Computed values

Crystal; Symmetry; System; Method; Result
MgZn2N2(11-20) surface; P-3m1, trigonal; 5.0 Å slab; DFT-r2SCAN; electron affinity 4.85 eV
cesium hexafluorobromate(V); R-3m, rhombohedral; (11-20) surface, 5.8 Å slab; DFT-PBEsol; ionization potential 8.21 eV
Au6Ag2In(0 1 0) surface; C2/m, monoclinic; 6.3 Å slab; DFT-HSE06; calculated band gap 0.00 eV
CaCu2Zn2(1 0 0) surface; I4/mmm, tetragonal; 6.2 Å slab; HSEsol; calculated band gap 0.00 eV